We ran PET-OMAD-S (machine-learned potential) on Ba2Ag4Sn3P (space group P-4m2) and found that its elastic constant C<sub>44</sub> is 5.56 GPa, its polycrystalline Poisson's ratio ν (Hill average) is 0.412, its aggregate compressional wave velocity V<sub>P</sub> is 3.193 km s⁻¹, its v<sub>t</sub> (polycrystal) is 1.234 km s⁻¹ and its θ<sub>D</sub> from the mean sound velocity is 143.1 K.
When Pb<sub>7</sub>S<sub>6</sub>Se (space group R-3, No. 148) is calculated with PET-MAD-S 1.6 (machine-learned potential), the elastic constant C<sub>44</sub> is 41.52 GPa, the polycrystalline Poisson's ratio ν (Hill average) is 0.292, the aggregate compressional wave velocity V<sub>P</sub> is 3.465 km s⁻¹, the v<sub>t</sub> (polycrystal) is 1.878 km s⁻¹ and the θ<sub>D</sub> from the mean sound velocity is 207.6 K.
When TiCuB (space group P-3m1, No. 164) is calculated with MACE-MPA-0 (machine-learned potential), the elastic constant C<sub>44</sub> is 57.43 GPa, the polycrystalline Poisson's ratio ν (Hill average) is 0.294, the aggregate compressional wave velocity V<sub>P</sub> is 6.295 km s⁻¹, the v<sub>t</sub> (polycrystal) is 3.398 km s⁻¹ and the θ<sub>D</sub> from the mean sound velocity is 500.0 K.
When Cd<sub>3</sub>S<sub>2</sub>Te (space group P6<sub>3</sub>mc, No. 186) is calculated with GGA-PBEsol, the elastic constant C<sub>44</sub> is 12.00 GPa, the polycrystalline Poisson's ratio ν (Hill average) is 0.374, the aggregate compressional wave velocity V<sub>P</sub> is 3.671 km s⁻¹, the v<sub>t</sub> (polycrystal) is 1.646 km s⁻¹ and the θ<sub>D</sub> from the mean sound velocity is 182.7 K.
We ran MACE-MPA-0 (machine-learned potential) on YbAu3B2 (space group P6/mmm) (remark: doubtful: it relaxed to a cell whose proportions differ from the given one's by over 8%) and found that its elastic constant C<sub>44</sub> is 44.70 GPa, its polycrystalline Poisson's ratio ν (Hill average) is 0.403, its aggregate compressional wave velocity V<sub>P</sub> is 3.327 km s⁻¹, its v<sub>t</sub> (polycrystal) is 1.339 km s⁻¹ and its θ<sub>D</sub> from the mean sound velocity is 178.9 K.
When Ge4Sn2STe5 (space group P3m1) is calculated with MACE-MPA-0 (machine-learned potential), the elastic constant C<sub>44</sub> is 12.01 GPa, the polycrystalline Poisson's ratio ν (Hill average) is 0.308, the aggregate compressional wave velocity V<sub>P</sub> is 2.821 km s⁻¹, the v<sub>t</sub> (polycrystal) is 1.485 km s⁻¹ and the θ<sub>D</sub> from the mean sound velocity is 161.2 K.
When Lu<sub>2</sub>SiSe (space group R-3m, No. 166) is calculated with PET-OMat-S (machine-learned potential), the elastic constant C<sub>44</sub> is 59.66 GPa, the polycrystalline Poisson's ratio ν (Hill average) is 0.239, the aggregate compressional wave velocity V<sub>P</sub> is 3.943 km s⁻¹, the v<sub>t</sub> (polycrystal) is 2.309 km s⁻¹ and the θ<sub>D</sub> from the mean sound velocity is 266.9 K.
When V2Co (space group I4/mcm) is calculated with PET-OMat-S (machine-learned potential), the elastic constant C<sub>44</sub> is 71.25 GPa, the polycrystalline Poisson's ratio ν (Hill average) is 0.353, the aggregate compressional wave velocity V<sub>P</sub> is 6.435 km s⁻¹, the v<sub>t</sub> (polycrystal) is 3.065 km s⁻¹ and the θ<sub>D</sub> from the mean sound velocity is 440.3 K.
We ran PET-OMat-S (machine-learned potential) on Ca2Pd3As (space group R-3m) and found that its elastic constant C<sub>44</sub> is 16.07 GPa, its polycrystalline Poisson's ratio ν (Hill average) is 0.370, its aggregate compressional wave velocity V<sub>P</sub> is 4.075 km s⁻¹, its v<sub>t</sub> (polycrystal) is 1.853 km s⁻¹ and its θ<sub>D</sub> from the mean sound velocity is 231.8 K.
When Cd<sub>3</sub>STe<sub>2</sub> (space group P3m1, No. 156) is calculated with PET-OMAD-S (machine-learned potential), the elastic constant C<sub>44</sub> is 11.99 GPa, the polycrystalline Poisson's ratio ν (Hill average) is 0.359, the aggregate compressional wave velocity V<sub>P</sub> is 3.347 km s⁻¹, the v<sub>t</sub> (polycrystal) is 1.568 km s⁻¹ and the θ<sub>D</sub> from the mean sound velocity is 167.4 K.
When La<sub>2</sub>MnPd<sub>3</sub>P<sub>4</sub> (space group P-4m2, No. 115) is calculated with HSE (remark: not the ground state; doubtful), the elastic constant C<sub>44</sub> is 50.06 GPa, the polycrystalline Poisson's ratio ν (Hill average) is 0.321, the aggregate compressional wave velocity V<sub>P</sub> is 4.988 km s⁻¹, the v<sub>t</sub> (polycrystal) is 2.559 km s⁻¹ and the θ<sub>D</sub> from the mean sound velocity is 324.8 K.
We ran MACE-MPA-0 (machine-learned potential) on KPtO<sub>6</sub>I (space group P312, No. 149) and found that its elastic constant C<sub>44</sub> is 13.56 GPa, its polycrystalline Poisson's ratio ν (Hill average) is 0.285, its aggregate compressional wave velocity V<sub>P</sub> is 3.899 km s⁻¹, its v<sub>t</sub> (polycrystal) is 2.139 km s⁻¹ and its θ<sub>D</sub> from the mean sound velocity is 280.5 K.
When In5Ga2P6As (space group R3m) is calculated with SevenNet-l3i5 (machine-learned potential), the elastic constant C<sub>44</sub> is 32.63 GPa, the polycrystalline Poisson's ratio ν (Hill average) is 0.255, the empirical-model Hv is 5.325 GPa, the aggregate compressional wave velocity V<sub>P</sub> is 4.838 km s⁻¹, the v<sub>t</sub> (polycrystal) is 2.776 km s⁻¹ and the θ<sub>D</sub> from the mean sound velocity is 312.9 K.
We ran PET-OMat-S (machine-learned potential) on Hg<sub>4</sub>Se<sub>2</sub>STe (space group I-42m, No. 121) and found that its elastic constant C<sub>44</sub> is 21.04 GPa, its polycrystalline Poisson's ratio ν (Hill average) is 0.350, its aggregate compressional wave velocity V<sub>P</sub> is 2.795 km s⁻¹, its v<sub>t</sub> (polycrystal) is 1.343 km s⁻¹ and its θ<sub>D</sub> from the mean sound velocity is 142.8 K.
We ran PET-MAD-S 1.6 (machine-learned potential) on Hf5Ir4Pd (space group P4/mmm) and found that its elastic constant C<sub>44</sub> is 55.91 GPa, its polycrystalline Poisson's ratio ν (Hill average) is 0.383, its aggregate compressional wave velocity V<sub>P</sub> is 3.793 km s⁻¹, its v<sub>t</sub> (polycrystal) is 1.653 km s⁻¹ and its θ<sub>D</sub> from the mean sound velocity is 214.5 K.
We ran PET-OMat-S (machine-learned potential) on GaCoF<sub>6</sub> (space group R-3, No. 148) and found that its elastic constant C<sub>44</sub> is 51.16 GPa, its polycrystalline Poisson's ratio ν (Hill average) is 0.121, its aggregate compressional wave velocity V<sub>P</sub> is 4.442 km s⁻¹, its v<sub>t</sub> (polycrystal) is 2.917 km s⁻¹ and its θ<sub>D</sub> from the mean sound velocity is 410.0 K.
When PbB<sub>2</sub>SnO<sub>6</sub> (space group R-3, No. 148) is calculated with MACE-MPA-0 (machine-learned potential), the elastic constant C<sub>44</sub> is 39.52 GPa, the polycrystalline Poisson's ratio ν (Hill average) is 0.314, the aggregate compressional wave velocity V<sub>P</sub> is 5.402 km s⁻¹, the v<sub>t</sub> (polycrystal) is 2.811 km s⁻¹ and the θ<sub>D</sub> from the mean sound velocity is 403.1 K.
We ran PET-OMat-S+D3(BJ) (machine-learned potential) on Cd<sub>3</sub>Zn<sub>3</sub>SSe<sub>5</sub> (space group P3m1, No. 156) and found that its elastic constant C<sub>44</sub> is 16.13 GPa, its polycrystalline Poisson's ratio ν (Hill average) is 0.348, its aggregate compressional wave velocity V<sub>P</sub> is 3.896 km s⁻¹, its v<sub>t</sub> (polycrystal) is 1.882 km s⁻¹ and its θ<sub>D</sub> from the mean sound velocity is 215.3 K.
We ran SevenNet-0 (machine-learned potential) on KBiSTe (space group R3m, No. 160) and found that its elastic constant C<sub>44</sub> is 12.61 GPa, its polycrystalline Poisson's ratio ν (Hill average) is 0.319, its aggregate compressional wave velocity V<sub>P</sub> is 2.868 km s⁻¹, its v<sub>t</sub> (polycrystal) is 1.479 km s⁻¹ and its θ<sub>D</sub> from the mean sound velocity is 153.8 K.
When CoNi3Fe2 (space group P3m1) is calculated with MACE-MPA-0 (machine-learned potential), the elastic constant C<sub>44</sub> is 65.83 GPa, the polycrystalline Poisson's ratio ν (Hill average) is 0.314, the aggregate compressional wave velocity V<sub>P</sub> is 5.748 km s⁻¹, the v<sub>t</sub> (polycrystal) is 2.993 km s⁻¹ and the θ<sub>D</sub> from the mean sound velocity is 443.2 K.
We ran r²SCAN on Ta2VO6 (space group P42/mnm) (remark: not the ground state) and found that its elastic constant C<sub>44</sub> is 85.95 GPa, its largest single-site spin moment (m<sub>max</sub>) is 2.214 μB, its polycrystalline Poisson's ratio ν (Hill average) is 0.305, its aggregate compressional wave velocity V<sub>P</sub> is 6.439 km s⁻¹, its v<sub>t</sub> (polycrystal) is 3.412 km s⁻¹ and its θ<sub>D</sub> from the mean sound velocity is 502.7 K.
When YSc<sub>4</sub>Ru<sub>5</sub> (space group P4/mmm, No. 123) is calculated with MACE-MPA-0 (machine-learned potential), the elastic constant C<sub>44</sub> is 31.16 GPa, the polycrystalline Poisson's ratio ν (Hill average) is 0.339, the aggregate compressional wave velocity V<sub>P</sub> is 5.115 km s⁻¹, the v<sub>t</sub> (polycrystal) is 2.525 km s⁻¹ and the θ<sub>D</sub> from the mean sound velocity is 326.4 K.
When CsMoSO<sub>6</sub> (space group P312, No. 149) is calculated with MACE-MPA-0 (machine-learned potential), the elastic constant C<sub>44</sub> is 8.59 GPa, the polycrystalline Poisson's ratio ν (Hill average) is 0.342, the aggregate compressional wave velocity V<sub>P</sub> is 4.009 km s⁻¹, the v<sub>t</sub> (polycrystal) is 1.966 km s⁻¹ and the θ<sub>D</sub> from the mean sound velocity is 258.8 K.
We ran SevenNet-l3i5 (machine-learned potential) on HfTi<sub>2</sub>V<sub>2</sub>N<sub>5</sub> (space group R3m, No. 160) and found that its elastic constant C<sub>44</sub> is 120.2 GPa, its polycrystalline Poisson's ratio ν (Hill average) is 0.346, its aggregate compressional wave velocity V<sub>P</sub> is 7.348 km s⁻¹, its v<sub>t</sub> (polycrystal) is 3.566 km s⁻¹ and its θ<sub>D</sub> from the mean sound velocity is 560.8 K.